formula & symmetry & method & calculated E$_{gap}$ with SO coupling [eV] \\
\hline
BiAuTe (bismuth gold telluride) & P3m1, no. 156 & HSE06 hybrid DFT & 0.00 \\
In-Ga-Bi compound In$_{7}$GaBi$_{2}$ & C2/c, no. 15 & r2SCAN+rVV10 & 0.00 \\
Sr$_{2}$GeSbAs & P2$_{1}$/m, no. 11 & r2SCAN+rVV10 & 0.00 \\
Ba$_{2}$Sc$_{2}$Sn$_{2}$O (barium scandium tin oxide) & I4/mmm, no. 139 & HSE06 hybrid DFT & 0.00 \\
Au-Zn-Ga compound AuZn$_{2}$Ga & P2$_{1}$/m, no. 11 & r2SCAN meta-GGA & 0.00 \\
Ag-Au-Bi compound AgAu$_{2}$Bi$_{2}$ & P4/mbm, no. 127 & r2SCAN meta-GGA & 0.00 \\
Ba8Rh3Pt & R-3m & r2SCAN+rVV10 & 0.00 \\
Nb-W-Mo compound NbWMo$_{14}$ & P4/mmm, no. 123 & r2SCAN meta-GGA & 0.00 \\